{"formula": "Zr2TaSi3C6", "sg": "P3m1, no. 156", "xc": "PBEsol", "volume [Å3/atom]": 12.8}
{"formula": "ZnRuTi2", "sg": "P4/mmm, no. 123", "xc": "PET-OMat-S (machine-learned potential)", "volume [Å3/atom]": 15.1}
{"formula": "Ag2AuZr", "sg": "I-4m2, no. 119", "xc": "r2SCAN-L", "volume [Å3/atom]": 18.7}
{"formula": "HfTiO4", "sg": "I41md", "case": "+2.4% uniaxial strain along [001]", "xc": "HSE06", "volume [Å3/atom]": 11.5}